the reaction TiBr4(g) + 2 SiH4(g) → TiSi2(s) + 2 H2(g) + 4 HBr(g) | r²SCAN+rVV10//rev-vdW-DF2 (remark: this method missed its lab check, putting depositions too far uphill) | reaction energy (electronic): 3.13 eV | ΔG_rxn (200 °C, each gas at 1 bar): 1.35 eV | ΔG_rxn (300 °C, each gas at 1 bar): 1.01 eV | ΔG_rxn (400 °C, each gas at 1 bar): 0.66 eV